DFT results

1. La2Au4Al3Si in P-4m2, Pd substituting for Au (site 1 of 3), 1 in 16: r2SCAN+D3(BJ)-ATM+SOC N(E) within ~0.4 eV of EF 0.465 states/eV per atom
2. TaNbW₂ in P4/mmm, point defect Cr_Nb, 1/8 substitution: r2SCAN+SOC N(E) within ~0.4 eV of EF 0.707 states/eV per atom
3. Nb₆VPd in I4/mmm, point defect Pt_Pd, 1/4 substitution: HSE06 N(E) within ~0.4 eV of EF 0.762 states/eV per atom
4. La₅Zn₂Sn in I4/mcm, point defect Cu_Zn, 1/8 substitution: PBEsol N(E) within ~0.4 eV of EF 1.250 states/eV per atom
5. Ta₃Ir₅ in Cmmm, neutral point defect V_Ir (site 2 of 3), supercell size: 32 atoms: PBEsol N(E) within ~0.4 eV of EF 0.677 states/eV per atom
6. Pd₃AuSb₈ in R3̄, point defect Pb_Sb (next to 1 Au, 2 Pd and 1 Sb), 1/16 substitution: TASK N(E) within ~0.4 eV of EF 0.303 states/eV per atom
7. Sr₂ZrAlO₆ in Fm3̄m, point defect Sn_Zr, 1/4 substitution: r2SCAN N(E) within ~0.4 eV of EF 0.480 states/eV per atom
8. MoSn₃S₄Te₄ in Cm, neutral point defect Moᵢ, supercell size: 24 atoms: HSE06 N(E) within ~0.4 eV of EF 0.216 states/eV per atom
9. cubic perovskite BaMoO₃ in Pm3̄m, point defect Ca_Mo, 1/8 substitution: PBEsol N(E) within ~0.4 eV of EF 0.329 states/eV per atom
10. Sc₅As₂Se₂ in Cmce: HSE06 N(E) within ~0.4 eV of EF 0.570 states/eV per atom
11. Ba₂IrO₄ in I4/mmm, point defect C_O (next to 1 Ir), 1/20 substitution: r2SCAN N(E) within ~0.4 eV of EF 0.416 states/eV per atom
12. BaAg2 in Cmmm, In substituting for Ag, 1 in 16: r2SCAN N(E) within ~0.4 eV of EF 0.479 states/eV per atom
13. CaRuGa₂ in R3̄m, point defect Ag_Ru, 1/8 substitution: r2SCAN N(E) within ~0.4 eV of EF 0.423 states/eV per atom
14. BaScB2O6 in R-3, neutral Ba vacancy, 40-atom cell: r2SCAN+D3(BJ)+SOC N(E) within ~0.4 eV of EF 0.508 states/eV per atom
15. Ca₅GaGe₂ in I4/mcm, point defect In_Ge, 1/8 substitution: HSE12s N(E) within ~0.4 eV of EF 0.528 states/eV per atom
16. Co₃AgCu₃ in Cm: LDA N(E) within ~0.4 eV of EF 0.761 states/eV per atom, spin polarization near EF -47.71 %, max. atomic spin moment ms 1.605 μB